{"compound": "low-cristobalite SiO2(101) carrying 4.9 single (Q³) SiOH groups per 100 Å²", "system": "reaction O-SiH3* + glycol → O-SiH2(OCH2CH2OH)* + H2 (co-reactant's ligand exchange; following O-H* + SiH3(NiPr2) → O-SiH3* + HNiPr2; the grafted Si is bonded to one O of the surface), cell area 1.63 nm²", "method": "transition-state theory on HSE06-D3(BJ)//r²SCAN+rVV10", "remark": "r2SCAN+rVV10 missed its lab check on barriers; a higher saddle may lie on the way", "lg(k/s⁻¹) for passage over the barrier from the adsorbed state at 300 °C": 0.2, "lg(k/s⁻¹) for passage over the barrier from the adsorbed state at 400 °C": 2.0}